DFT results

Formula; Case; Functional; Remark; Electronic energy of the fourth intermediate relative to the separated reactants (with the bond broken and a new group on the center) [kJ/mol]; Hydrogen-transfer TS5 electronic energy relative to separated reactants [kJ/mol]; Eel(product complex) − Eel(separated reactants) [kJ/mol]
F⁻-induced Si–Ge bond scission in the SiGe model cluster SiF3-Ge(SiH3)3 in water; 3 further explicit waters, etchant at 1 mol/L, associative path; ωB97M-V/SMD//B3LYP-D4; this method missed its lab check; -94.5; -81.3; -178.9